First-principles data

Task: estimate the r2SCAN result for Ti2RuRh (Fm-3m).
Answer: net moment 0.00 μB/atom

Task: estimate the r2SCAN result for Gd2Th3C (R-3m).
Answer: bulk modulus 45 GPa

Task: estimate the r2SCAN result for NaYMn2O6 (R32).
Answer: density 5.26 g/cm³, energy above competing phases 69 meV/atom and cohesive energy 5.33 eV/atom

Task: estimate the r2SCAN with spin-orbit coupling result for chalcopyrite BeSiP2.
Answer: split-off energy of the valence edge in r2SCAN 0.058 eV, spin splitting at the valence edge in r2SCAN 0.000 meV, Rashba coefficient of the valence edge in r2SCAN 0.00 eV Å, spin splitting at the conduction edge in r2SCAN 0.000 meV and Rashba coefficient of the conduction edge in r2SCAN 0.01 eV Å

Q: What does PBE give for Sr5O2F6 (Cm) (no spin)?
A: The energy of formation is -3.46 eV/atom.

Q: What does PBE give for ZrTaBN (Cmcm)?
A: The energy of formation is -1.21 eV/atom.

Q: What does PBE give for LiSc2Si2 (P4/mbm)?
A: The volume is 18.1 Å³/atom.

Task: estimate the PBE result for KSb(BF4)F3 (Pmn2_1).
Answer: net moment 0.00 μB/atom

Task: estimate the r2SCAN result for BaSr3CuO5 (Cmcm).
Answer: net moment 0.00 μB/atom

Task: estimate the r2SCAN result for Cd2TaO3(BO3) (Cmcm).
Answer: calculated band gap 2.59 eV

Q: What does PBE give for CsMn2Sb2 (I4/mmm)?
A: The calculated band gap is 0.00 eV.

Q: What does r2SCAN+rVV10 give for Pr2BeSb4 (P-4m2) (remark: 4f levels left out)?
A: The mean binding energy of Li in the voids is 0.82 eV per atom, the swelling on filling with Li is 6.5 %, the mean voltage on filling with Li is 0.82 V, the energy above rivals once filled with Li is 29 meV per atom and the mean voltage of filling it with Li is 0.82 V.

Q: What does r2SCAN+rVV10 give for TlHgF2 (P-1)?
A: The density is 9.33 g/cm³ and the cohesive energy is 2.82 eV/atom.

Task: estimate the PBE result for Cs2KLaF6 (Fm-3m).
Answer: energy of formation -3.29 eV/atom

Q: What does r2SCAN give for CePO4 (I4_1/a) (remark: the magnetic order is undecided)?
A: The largest atomic moment is 0.96 μB, the magnetisation is 0.16 T and the lead of parallel spins over the best other order is 1 meV per magnetic atom.

Task: estimate the PBE result for CaLa2C (R-3m).
Answer: net moment 0.00 μB/atom